Q: What does PBEsol give for a neutral Bi vacancy (4-fold site) in HfZr2Ni4Bi4 (Fmm2) (33-atom cell, from the pure elements)?
A: The ΔEf is 4.43 eV.

Task: estimate the PBEsol result for Hf substituting for Ta in TaMnPt2 (I4/mmm) (1 in 9).
Answer: unit-cell parameter a 3.870 Å, unit cell dimension c 7.897 Å, mean dopant-site bond length (CN = 12) 2.789 Å and ΔV/V (per-atom volumes) 0.576 %

Q: What does r²SCAN+D4 give for In substituting for Se in SeO2 (P212121) (1 in 8)?
A: The net spin magnetisation per cell is 1 μB and the largest on-site spin moment is 0.210 μB.

Task: estimate the BLYP result for Ir₂PdSi₂ (1 0 0) (P4/mbm, tetragonal) (7.0 Å thick layer).
Answer: N(E) within ~0.2 eV of EF 0.482 states/eV per atom

Task: estimate the r²SCAN+SOC result for ordered Mg₀.₅Zn₀.₅La (1 1 0) (P4/mmm, tetragonal) (8.0 Å thick layer) (remark: doubtful: it includes the strain energy of another functional's geometry).
Answer: E_surf 0.85 J/m²

Q: What does SevenNet-l3i5 (machine-learned potential) give for Al substituting for Mn in MnCo2Ge (Fm-3m) (1 in 8)?
A: The substitution energy E_sub is -0.49 eV.

Task: estimate the r2SCAN result for Sc₅Ir₄In (1 1 0) (P4/mmm, tetragonal) (8.8 Å thick layer).
Answer: E_surf 1.79 J/m²

Task: estimate the HISS result for SrYPt₂P₂ (112̄0) (P3̄m1, trigonal) (4.1 Å thick layer).
Answer: workfunction 3.71 eV